{"formula": "rhombohedral Al2O3(11-23) on cubic BN(100)", "xc": "r2SCAN+rVV10", "work of separation [J/m²]": 3.17, "shortest distance across [Å]": 1.46, "interface dipole [eV]": -1.95}
{"formula": "Fdd2 Sr3As4(110) on I-42m Ag2ZnSnS4(110), fit 2", "xc": "r2SCAN+rVV10", "work of separation [J/m²]": 0.962, "shortest distance across [Å]": 2.52, "interface dipole [eV]": -2.00}
{"formula": "Cu(111) on AlB2(0001)", "xc": "r2SCAN+rVV10", "work of separation [J/m²]": 3.33, "shortest distance across [Å]": 2.05, "contact potential [eV]": -1.24}
{"formula": "CaHBr(001) on monoclinic Ga2O3(100)", "xc": "r2SCAN+rVV10", "work of separation [J/m²]": 0.260, "shortest distance across [Å]": 3.19, "interface dipole [eV]": -0.0349}
{"formula": "BeS(110) on Na3As(0001)", "xc": "r2SCAN+rVV10", "work of separation [J/m²]": 0.223, "shortest distance across [Å]": 2.76, "interface dipole [eV]": 0.673}
{"formula": "Ni2Si(001) on SnSe2(0001)", "xc": "r2SCAN+rVV10", "remark": "this method failed a lab check: work of separation", "work of separation [J/m²]": 1.55}
{"formula": "PtS(110) on monoclinic BiVO4(110), fit 3", "xc": "r2SCAN+rVV10", "work of separation [J/m²]": 0.745, "shortest distance across [Å]": 2.04, "interface dipole [eV]": 1.82}
{"formula": "HoAs(100) on Cu(111), fit 3", "xc": "r2SCAN+rVV10", "work of separation [J/m²]": 1.89, "shortest distance across [Å]": 2.40, "contact potential [eV]": -0.925}
{"formula": "cubic GaN(110) on AlAs(110)", "xc": "r2SCAN+rVV10", "work of separation [J/m²]": 1.68, "shortest distance across [Å]": 1.86, "interface dipole [eV]": -0.127}
{"formula": "CeO2(111) on MgAl2Se4(0001)", "xc": "r2SCAN+rVV10", "work of separation [J/m²]": 0.440, "shortest distance across [Å]": 3.35, "interface dipole [eV]": 0.494}
{"formula": "P63/mmc Co(10-10) on C2/m Sc2Si2O7(110)", "xc": "r2SCAN+rVV10", "remark": "this method failed a lab check: work of separation", "work of separation [J/m²]": 1.04}
{"formula": "GaAs(110) on TlSbTe2(10-14), fit 3", "xc": "r2SCAN+rVV10", "work of separation [J/m²]": 0.400, "shortest distance across [Å]": 2.64, "interface dipole [eV]": 0.662}